Computed values

Within HSE06 on r²SCAN geometries, an O atom (bonded to 2 Ga and 1 Zn; 2.55 Å from the defect) at an O vacancy (charge +2; the missing O was bonded to 2 Ga and 1 Zn; nearest metals Ga at 2.1 Å, Zn at 2.1 Å, Ga at 2.5 Å, Zn at 2.8 Å and Ga at 3.1 Å) in amorphous gallium zinc oxide with an atomic Ga:Zn ratio of 2:1 (remark: such values missed their lab check; a learned potential made the glass; includes a lasting rearrangement of the glass) is found to have a C_Q (e²qQ/h) of ¹⁷O of 6.48 MHz.
An O atom (bonded to 3 In; to 4 In without the defect; 1.90 Å from the defect) at interstitial H (charge -1; as a hydroxyl; nearest metals In at 2.4 Å, In at 2.7 Å, In at 2.7 Å, In at 3.0 Å and Ga at 3.2 Å) in In-Ga-Zn oxide (amorphous, 3:1:1 metal atomic ratio) was studied in LAK on r²SCAN geometries (remark: such values missed their lab check; a learned potential made the glass; the structure isn't a minimum in HSE06; it may ionize in a larger cell; metals trap two of the electrons, and in HSE06 such forms are almost never as stable as charge +1), where its C_Q (e²qQ/h) of ¹⁷O equals -1.33 MHz.
Within r2SCAN, an O atom (bonded to 3 In; 3.65 Å from the defect) at an O vacancy (charge 0; the missing O was bonded to 2 In and 1 Ga; nearest metals In at 1.7 Å, Ga at 1.9 Å, In at 2.4 Å, In at 3.4 Å and In at 3.4 Å) in amorphous In-Ga oxide (In:Ga = 2:1) (remark: such values missed their lab check; a learned potential made the glass; it may ionize in a larger cell) is found to have a C_Q (e²qQ/h) of ¹⁷O of 5.35 MHz and a η (EFG) of 0.61.
An O atom (neighbours Ga at 1.84 Å (which has 4 O), Ga at 1.86 Å (4 O), In at 2.14 Å (5 O); 2.4 Å from the defect) at interstitial H (charge -1; as H on metal; nearest metals Ga at 1.9 Å, In at 1.9 Å, Ga at 3.0 Å, Ga at 3.2 Å and Ga at 3.3 Å) in In-Ga-Zn oxide (amorphous, 2:3:1 metal atomic ratio) was studied in LAK on r²SCAN geometries (remark: such values missed their lab check; a learned potential made the glass; usually not the lowest form at this charge), where its C_Q (e²qQ/h) of ¹⁷O equals 5.24 MHz and its η (EFG) equals 0.43.
An O atom (bonded to 3 In at 2.06 to 2.14 Å) in amorphous indium zinc oxide with an atomic In:Zn ratio of 2:1 (quenched, defect-free, sample ID 8) was studied in LAK on r²SCAN geometries (remark: such values missed their lab check; a learned potential made the glass), where its C_Q (e²qQ/h) of ¹⁷O equals 4.53 MHz.
Within HSE06 on r²SCAN geometries, an O atom (bonded to 4 In; 3.11 Å from the defect) at interstitial H (charge +1; as a hydroxyl; nearest metals Zn at 2.4 Å, In at 2.6 Å, Zn at 2.7 Å, In at 2.7 Å and In at 2.8 Å) in amorphous indium zinc oxide with an atomic In:Zn ratio of 5:1 (remark: such values missed their lab check; a learned potential made the glass) is found to have a C_Q (e²qQ/h) of ¹⁷O of 3.79 MHz.
Within LAK on r²SCAN geometries, an O atom (bonded to 4 Zn; 3.22 Å from the defect) at interstitial H (charge -1; as a hydroxyl; nearest metals Zn at 2.5 Å, Zn at 2.5 Å, In at 2.7 Å, In at 2.9 Å and Zn at 3.0 Å) in amorphous indium zinc oxide with an atomic In:Zn ratio of 1:2 (remark: such values missed their lab check; a learned potential made the glass; it may ionize in a larger cell; metals trap two of the electrons, and in HSE06 such forms are almost never as stable as charge +1; includes a lasting rearrangement of the glass) is found to have a C_Q (e²qQ/h) of ¹⁷O of 2.41 MHz.
Within r²SCAN with semicore states, an O atom (bonded to 2 In and 2 Ga at 1.96 to 2.16 Å) in amorphous indium gallium oxide with an atomic In:Ga ratio of 1:2 (quenched, defect-free, sample ID 8) (remark: such values missed their lab check; a learned potential made the glass; the sign means little, as η is near 1) is found to have a C_Q (e²qQ/h) of ¹⁷O of -1.56 MHz.
An O atom (bonded to 4 In; 3.72 Å from the defect) at an O vacancy with one H 2.6 Å away (charge -1; as H on metal; the missing O was bonded to 4 In; the metals nearest to the vacant site are In at 1.8 Å, In at 2.1 Å, In at 2.3 Å, In at 3.0 Å and In at 3.9 Å) in amorphous In2O3 was studied in LAK on r²SCAN geometries (remark: such values missed their lab check; a learned potential made the glass; it may ionize in a larger cell; metals trap two of the electrons, and in HSE06 such forms are almost never as stable as charge +1), where its C_Q (e²qQ/h) of ¹⁷O equals -1.60 MHz.
Within r2SCAN, an O atom (bonded to 3 Ga; 3.98 Å from the defect) at an O vacancy holding two H (charge +2; as one H on metal and a hydroxyl; the missing O was bonded to 4 Zn; nearest metals Zn at 1.8 Å, Zn at 2.1 Å, Zn at 2.7 Å, Zn at 2.9 Å and Ga at 3.5 Å) in In-Ga-Zn oxide (amorphous, 1:3:6 metal atomic ratio) (remark: such values missed their lab check; a learned potential made the glass) is found to have a C_Q (e²qQ/h) of ¹⁷O of 5.39 MHz and a η (EFG) of 0.33.
An O atom (bonded to 4 Zn; 2.96 Å from the defect) at an O vacancy holding two H (charge +2; as one H on metal and a hydroxyl; the missing O was bonded to 4 Zn; nearest metals Zn at 1.7 Å, Zn at 2.0 Å, Zn at 2.2 Å, Zn at 2.6 Å and In at 3.1 Å) in amorphous In-Zn oxide (In:Zn = 1:5) was studied in HSE06 on r²SCAN geometries (remark: such values missed their lab check; a learned potential made the glass; includes a lasting rearrangement of the glass), where its C_Q (e²qQ/h) of ¹⁷O equals -1.44 MHz.
An O atom (bonded to 3 Ga; 3.51 Å from the defect) at an O vacancy (charge +2; the missing O was bonded to 1 In, 2 Ga and 1 Zn; nearest metals In at 2.0 Å, Ga at 2.3 Å, Zn at 2.4 Å, Ga at 2.4 Å and In at 2.7 Å) in In-Ga-Zn oxide (amorphous, 1:3:2 metal atomic ratio) was studied in HSE06 on r²SCAN geometries (remark: such values missed their lab check; a learned potential made the glass; includes a lasting rearrangement of the glass), where its C_Q (e²qQ/h) of ¹⁷O equals 5.26 MHz.